## (130) ReScN3 surface (space group Cmcm, #63)
r²SCAN results
remark: perhaps lowered by a distortion
surface energy: 1.00 J/m²

## (100) GaCu2Ca2 surface (space group Immm, #71)
r²SCAN results
surface energy: 0.75 J/m²

## (01-1) Rh12InSb10Se13 surface (space group P1, #1)
r²SCAN+rVV10 results
surface energy: 1.17 J/m²

## (112) Sn2OsCoNb2 surface (space group I-42d, #122)
r²SCAN results
surface energy: 1.85 J/m²